DFT results

Formula & Case & Method & Remark & log10(k$_{Eyring}$/s⁻¹) per bond at 80 °C with 1 mol/L etchant \\
\hline
the aqueous oxidation of the Si-Ge bond of Si(GeH3)2F-GeH3 (a cluster model of SiGe) by peracetic acid & 3 further explicit waters, etchant at 1 mol/L, multistep oxidation & PBE0-D3(BJ)/SMD//B3LYP-D4 & this method missed its lab check; the change with temperature is unreliable; ωB97M-V's barriers for Ge and SiGe are far above those from measured etch rates & 0.9 \\
wet-etch step in which aqueous OH⁻ cleaves the SiC or SiCO model cluster Si(OH)$_{3}$-CH$_{2}$CH$_{2}$SiH$_{3}$ at the Si-C bond & 3 further explicit waters, etchant at 1 mol/L, associative path & ωB97M-V/C-PCM//B3LYP-D4 & this method missed its lab check; the change with temperature is unreliable & -7.5 \\